First-principles data

compound; symmetry; system; theory; remark; lowest optical phonon at the zone centre (negative if imaginary) [cm⁻¹]
rhombohedral SrI2; R-3m; -; optB88-vdW; -; 71.95
orthorhombic Mo3Cr; Immm; +2% biaxial strain in the (001) plane, other dimensions held; PBEsol; -; 125.2
D03 Fe3Si; -; -2.4% uniaxial strain along [001], other dimensions held; HSE06; doubtful; 234.3
trigonal MgCd2S2Te; P3m1; +4.5% biaxial strain in the (0001) plane; PBEsol; -; 34.98